The reaction Ru(acac)2(CO)2 → C12H13O6Ru* + H* (by C-H scission, with the H going to the surface's N; Ru(acac)2(CO)2 = bis(acetylacetonato)dicarbonylruthenium) at a full inhibitor layer of bis(dimethylamino)dimethylsilane (bound by SiMe2(NMe2)2 → SiC4H12N* + C2H6N*; 1.1 per nm²) on clean TiN(100) (1.78 nm² supercell) was studied in optB88-vdW//r2SCAN+rVV10 (remark: not checked against measurements), where its apparent barrier (transition state vs. separated reactants) equals 0.38 eV, its barrier height measured from the adsorbed state equals 1.59 eV, its ΔETS = ETS(with inhibitor) − ETS(without inhibitor), best site on each surface equals 2.27 eV and its energy change of reaction from isolated reactants to adsorbed products equals 0.20 eV.

The reaction MoOCl4 → MoOCl3* + Cl* on m-HfO2(-111) with surface hydroxyls present as bridging OH (2.3 nm⁻²) and terminal OH (2.3 nm⁻²) (1.31 nm² supercell) was studied in r2SCAN+rVV10 (remark: this method missed its lab check on barriers; a higher saddle may lie on the way; a lower path may exist; other bonds change too), where its apparent barrier (transition state vs. separated reactants) equals -2.05 eV.

The reaction Hf(NMe2)4 → Hf(NMe2)3* + NMe2* (Hf(NMe2)4 = tetrakis(dimethylamido)hafnium) at a full inhibitor layer of phenol (bound by phenol → C6H5O* + ½ H2; 2.7 per nm²) on clean (110) surface of tungsten (1.48 nm² supercell) was studied in optB88-vdW//r2SCAN+rVV10 (remark: not checked against measurements), where its apparent barrier (transition state vs. separated reactants) equals 0.38 eV, its barrier height measured from the adsorbed state equals 1.57 eV, its ΔETS = ETS(with inhibitor) − ETS(without inhibitor), best site on each surface equals 3.34 eV and its energy change of reaction from isolated reactants to adsorbed products equals -0.47 eV.

The reaction C3H7O* + H2 → iPrOH + H* at a full inhibitor layer of isopropanol (bound by iPrOH → C3H7O* + ½ H2; 3.8 per nm²) on clean (0001) surface of ruthenium (1.57 nm² supercell) was studied in rev-vdW-DF2//r2SCAN+rVV10 (remark: r2SCAN+rVV10 missed its lab check on layers' densities and losses; a lower path may exist), where its apparent barrier (transition state vs. separated reactants) equals 0.29 eV.

Within r2SCAN+rVV10, the reaction [C4H9S]* + Cu(hfac)2 → hfac* + [C4H9S]Cu(hfac)* (Cu(hfac)2 = bis(hexafluoroacetylacetonato)copper) at a full inhibitor layer of butanethiol (bound by BuSH → C4H9S* + ½ H2; 6.1 per nm²) on clean (111) surface of copper (1.48 nm² supercell) (remark: not checked against measurements; a higher saddle may lie on the way; a surface atom is drawn up, over an unknown barrier; an inhibitor lifts off the surface, over an unknown barrier; includes a rearrangement of the surface; the top may be a constrained point on the way into the layer) is found to have an apparent barrier (transition state vs. separated reactants) of 1.92 eV.

Within r2SCAN+rVV10, the reaction Hf(NMe2)4 → C8H23HfN4* + H* (by C-H scission, on the surface's metal atoms; Hf(NMe2)4 = tetrakis(dimethylamido)hafnium) at a full inhibitor layer of butanethiol (bound by BuSH → C4H9S* + ½ H2; 5.0 per nm²), less one molecule per cell, on Mo(110) surface covered by half a monolayer of oxygen on triply coordinated sites in a (2×1) pattern (1.82 nm² supercell) (remark: not checked against measurements; an unconfirmed saddle; the inhibitors move aside, over an unknown barrier; the reference layer relaxed to a lower form) is found to have an apparent barrier (transition state vs. separated reactants) of 0.74 eV, a barrier height measured from the adsorbed state of 1.46 eV and a ΔETS = ETS(with inhibitor) − ETS(without inhibitor), best site on each surface of 3.29 eV.

Within r2SCAN+rVV10, the reaction O-H* + HfCl4 → O-HfCl3* + HCl at a full inhibitor layer of phenol (bound by phenol + OH* → C6H5O* + H2O; 4.1 per nm²), less one molecule per cell, on a-SiO2 with a surface OH coverage of 4.1 per nm² (1.45 nm² supercell) (remark: not checked against measurements; one patch of a glass that a learned potential made; the slab has a lower form) is found to have an apparent barrier (transition state vs. separated reactants) of 0.66 eV, a barrier height measured from the adsorbed state of 1.29 eV, a ΔETS = ETS(with inhibitor) − ETS(without inhibitor), best site on each surface of 1.39 eV, an energy change of reaction from isolated reactants to adsorbed products of 0.11 eV and a reaction energy between isolated reactants and isolated products of 0.16 eV.